Simulation summary

| Crystal | Symmetry | Case | Theory | Remark | Result |
|---|---|---|---|---|---|
| bare (110) face of NiAl | - | surface Al atom (bonded to 6 Ni and 4 Al, and to Co of the adsorbate; level with the adsorbate-free surface's top heavy atom) beside intact adsorbed CoCp(CO)2, at a coverage of 1.08/nm² | r2SCAN on r2SCAN+rVV10 geometries | - | Bader charge of Al (ground state) 1.66 e; Bader charge of Al (with the core hole, counting its charge) -0.01 e |
| molybdenum interstitial in methylated silica glass (SiCOH) with two methyls per three silicon atoms | - | charge state q = 0, lowest-energy site per supercell, averaged over supercells | HSE06 on r2SCAN geometries | not checked against measurements; the glass is a bond-switching model | solution energy (against a free Mo atom) -0.57 eV |
| InGaZnO₄ | P2/m | zinc–zinc complex (Zn_Ga–Zn_Ga), cation-ordered structure, lowest-energy configuration for each charge state | HSEsol | the supercell may bias an open shell's anisotropy; not checked against measurements | slope of the formation energy with tensile biaxial strain in the (001) plane (charge +1, Fermi level at the valence band top) -85 meV/%; slope of the formation energy with tensile strain under uniaxial stress along [100] (charge +1, Fermi level at the valence band top) -20 meV/% |
| Cu | Fm-3m | Mo-P complex formed by replacing two Cu atoms with one Mo and one P, 108-site supercell, pair separation 3.58 Å, lattice-site separation 3.57 Å, 4 common host neighbors | PBEsol on rescaled r2SCAN geometries | the same calculation in r2SCAN missed its lab check on indium's pairs in Cu and Ag | binding energy (positive if they attract) -0.103 eV |
| bare monoclinic HfO2(-111) | - | surface Hf atom (bonded to 6 O, and to F of the adsorbate; 1.0 Å below the adsorbate-free surface's top heavy atom; one of 3 alike) beside reacted NF3 (split into NO (with O from the slab, with no bond to the surface) and 3 × F (on Hf)), coverage 0.76 per nm² | r2SCAN on r2SCAN+rVV10 geometries | other products may be lower | Bader charge of Hf (ground state) 2.69 e; Bader charge of Hf (with the core hole, counting its charge) 2.85 e; range of the initial-state Hf 4f7/2 shifts over the like atoms (highest less lowest) 0.35 eV |
| Al-terminated θ-CuAl2(110) / 11 atomic planes of Ta-terminated rock-salt TaN(111) / Al-terminated θ-CuAl2(110) junction | - | bottom-up layer order, 3:7:3 surface meshes in the common cell, largest strain 2.1%, in-plane misorientation of close-packed rows 17° between layers 1 and 2 and 17° between layers 2 and 3 | r2SCAN + Landauer transport | this method missed its lab check on sharp joins of pure metals; an idealized interface; may not be converged; a lower structure may exist | specific resistance 5.44 fΩ m²; mean electron reflection probability 83.0 %; Landauer conductance per area 0.1524 ×10¹⁵ S/m² |
| rutile-phase TiO₂ containing 2 Y in place of Ti and 1 vacant O site per 8 formula units | - | coherent (101) epitaxy on MoO₂, most stable of the configurations tested, P1, ideal rutile setting, single-domain state at 0 K, strain held fixed | DFT-PBEsol | the same calculation in r2SCAN+rVV10 missed its lab check; r2SCAN+rVV10 missed a lab check of how strain shifts anatase's soft mode; undoped rutile TiO2 comes out much too soft | polarization induced by 1 MV/cm (normal to the film, in the softer sense) 3.55 μC/cm²; energy density stored at 1 MV/cm (normal to the film, in the softer sense) 1.77 J/cm³ |
| Ru(0001) with 4.0 F/nm² on the terrace | - | etch step *RuOF2 + *F → RuOF3(g) (the Ru is an adatom, and takes F from the terrace), 1.01 nm² surface cell | RPBE//r2SCAN+rVV10 | not checked against measurements; other bonds change too; the open-shell product is less sure | reaction energy (to the separated products) 2.92 eV; desorption energy of the gaseous product 2.83 eV; desorption energy of the gaseous product (from its lowest adsorbed form found) 2.52 eV |